First-principles data

crystal; symmetry; system; method; heat of formation [eV per atom]
Ni2TaGa; No. 139; no spin; r²SCAN; -0.28